Calculated properties

## HfO2 (space group Pca21), F on O's site next to La on Hf's site, charge -1, spin 1/2, on the O site with 3 Hf at a mean 2.10 Å, about C1 symmetry, nucleus: Hf with 7 O at 2.06 to 2.22 Å, 3.36 Å from the atom with the most spin
HSE06 results
remark: hardly checked against measurements for such a metal; this charge is never the stable one; the electron may be partly the host's own; the orbital term is left out, and may be large; the isotropic part lacks core polarization
¹⁷⁷Hf principal hyperfine coupling constant (smallest in magnitude): 27.4 MHz
¹⁷⁷Hf principal hyperfine coupling constant (middle by magnitude): 29.3 MHz
largest-magnitude principal value of the ¹⁷⁷Hf hyperfine tensor: 30.8 MHz